| Formula | System | Functional | Remark | Energy of the heaped or upright form less the flat-lying form [eV] |
|---|---|---|---|---|
| Ru_5 cluster on bare TaN(100) with a distorted cubic structure of the substrate | prior to any reaction with the substrate | PBEsol | the same calculation in r2SCAN+rVV10 missed its lab check; a soft, vacancy-free slab, unlike the real crystal | -0.41 |
| a 3-atom Au cluster on bare WC(0001), ending in W | unreacted with the surface | PBEsol | the same calculation in r2SCAN+rVV10 missed its lab check | 0.98 |
| 4-atom Rh cluster on the β-Si<sub>3</sub>N<sub>4</sub>(10-10) surface with NH<sub>2</sub> and NH groups at 4.5 and 4.5 per nm², respectively | prior to any reaction with the substrate | rev-vdW-DF2 | the same calculation in r2SCAN+rVV10 missed its lab check; may include a change of the surface itself; an atom lies within the surface; a lower flat form between the capping groups may have been missed; the flat form isn't level | -0.75 |
| rhenium cluster (n = 2) on a monolayer WSe<sub>2</sub> support | prior to any reaction with the substrate | HSE06+D3(BJ)//r2SCAN+rVV10 | the same calculation in r2SCAN+rVV10 missed its lab check; rests on an intact structure that is metastable against reacting with the surface | -0.75 |